Si(100)-(2×1), with one Cl on each dimer atom, one impact of a neutral 50 eV Ar atom, incident at 55° from the normal, on a line that passes 0.91 Å from Cl 1.9 Å above the top and 1.65 Å from Si 1.2 Å below the top, slab at 0 K, depths below the host's highest atom, negative above it by r2SCAN molecular dynamics (remark: one trajectory, not a mean) → projectile kinetic energy E$_{k}$ at time 0.8 fs 50.02 eV, projectile kinetic energy E$_{k}$ at time 5 fs 50.03 eV, projectile kinetic energy E$_{k}$ at time 9.2 fs 50.04 eV, projectile kinetic energy E$_{k}$ at time 13.4 fs 50.04 eV, projectile kinetic energy E$_{k}$ at time 17.6 fs 50.07 eV, projectile kinetic energy E$_{k}$ at time 21.7 fs 50.01 eV
rearranged form of bare β-Si3N4(0001), one impact of a neutral 25 eV Ar atom, incident along the normal, aimed at a point 0.1 Å from the middle of the widest gap between the top atoms, on a line that passes 0.24 Å from N 1.7 Å below the top and 1.54 Å from Si 1.9 Å below the top, slab at 0 K, depths below the host's highest atom, negative above it by r2SCAN molecular dynamics (remark: one trajectory, not a mean) → projectile kinetic energy E$_{k}$ at time 1.2 fs 25.02 eV, projectile kinetic energy E$_{k}$ at time 7.1 fs 24.70 eV, projectile kinetic energy E$_{k}$ at time 13.1 fs 22.30 eV, projectile kinetic energy E$_{k}$ at time 20 fs 12.19 eV, projectile kinetic energy E$_{k}$ at time 21.6 fs 9.44 eV, projectile kinetic energy E$_{k}$ at time 34.4 fs 1.13 eV